Computed values

Q: What does r2SCAN+rVV10 give for La2SnBi4 [I4/mmm]?
A: The mean Bader charge on lanthanum atoms is 1.46 e, the mean Bader charge on tin atoms is -0.34 e and the mean Bader charge on bismuth atoms is -0.64 e.

Task: estimate the r2SCAN result for Co2PdPt6 [C2/m].
Answer: mean Bader charge on cobalt atoms 0.73 e, mean Bader charge on palladium atoms 0.00 e and mean Bader charge on platinum atoms -0.24 e

Task: estimate the r2SCAN shifted to the HSE06 gap result for FrAgF3 [I4/mcm].
Answer: static index of refraction (electronic only) 2.16, high-frequency dielectric constant 4.65, index of refraction n for 589 nm light 2.68, birefringence Δn at long wavelengths 0.661, optical anisotropy Δn (589 nm) 1.380 and direct absorption onset at α = 1 μm⁻¹ 2.25 eV

Q: What does r2SCAN shifted to the HSE06 gap give for TbCuSnS3 [P2_1/m]?
A: The static index of refraction (electronic only) is 2.81, the high-frequency dielectric constant is 7.91, the index of refraction n for 589 nm light is 3.11, the birefringence Δn at long wavelengths is 0.055, the optical anisotropy Δn (589 nm) is 0.072 and the direct absorption onset at α = 1 μm⁻¹ is 2.44 eV.

Q: What does r2SCAN give for Y3Pd5Si [Imma]?
A: The interband ε_2 at 0.5 eV is 80, the interband ε_2 at 0.75 eV is 51, the interband ε_2 at 1 eV is 31, the interband ε_2 at 1.25 eV is 24, the interband ε_2 at 1.5 eV is 20 and the interband ε_2 at 2 eV is 15.

Q: What does r2SCAN give for NpB6 [Pm-3m]?
A: The density of states at the Fermi energy is 0.25 per eV per atom.

Q: What does r2SCAN+U give for Mg30AlVO32 [P4/mmm]?
A: The nearest-neighbour bond length d(Al–O) is 1.80 Å, the nearest-neighbour bond length d(Mg–O) is 2.03 Å and the nearest-neighbour bond length d(V–O) is 2.16 Å.

Q: What does r2SCAN give for Pd3Pt4In2 [C2/m]?
A: The ε′(633 nm) is -12 and the optical dielectric constant (imaginary part, 633 nm) is 24.

Task: estimate the HSE06 result for SrMg(CO3)2 [R-3].
Answer: calculated band gap 7.1 eV

Q: What does r2SCAN+rVV10 give for AlP3N3HBr4Cl6 [P-1]?
A: The energy above the convex hull is 13 meV per atom, the E_coh per atom is 3.35 eV/atom and the theoretical density is 2.62 g/cm^3.

Task: estimate the r2SCAN result for Rh3Ga2Al [P4/mmm].
Answer: formation enthalpy -0.9 eV/atom

Task: estimate the r2SCAN result for NiRh4Zn2Ge [P4/mmm].
Answer: shear elastic modulus 91.0 GPa, modulus of elasticity 239 GPa, Poisson's ratio σ 0.31, theoretical density 10.6 g/cm^3, incompressibility K 214 GPa and A_U 0.30

Task: estimate the r2SCAN result for La2ScPt3Sn4 [P-4m2].
Answer: absorption cross section per particle volume (C_abs/V) for a small sphere immersed in water, 400 to 700 nm 17 μm²/μm³ and absorption cross section per particle volume (C_abs/V) for a small sphere immersed in water, 700 to 1350 nm 6.8 μm²/μm³

Q: What does r2SCAN+rVV10 give for Cs3AuIBr [P2_1/m]?
A: The number of electrons in occupied 4p states per Br atom is 5.8 and the occupied Br 4p band center relative to the valence band maximum is -4.13 eV.

Task: estimate the r2SCAN+rVV10 result for AgMnTe3 [R-3].
Answer: principal component of the electric field gradient at the silver site 2.83 ×10²¹ V/m², Ag-site field-gradient asymmetry parameter 0.00, principal component of the electric field gradient at the manganese site 1.10 ×10²¹ V/m², Mn-site field-gradient asymmetry parameter 0.00, Mn quadrupolar coupling constant C_Q (absolute value) 8.78 MHz and Mn NQR frequency ν_NQR (highest line) 2.64 MHz

Q: What does r2SCAN give for La4Ge2C [Cmce]?
A: The mean energy of the filled germanium 4p states measured from the Fermi level is -1.28 eV, the number of electrons in occupied 2p states per C atom is 3.1 and the mean energy of the filled carbon 2p states measured from the Fermi level is -1.58 eV.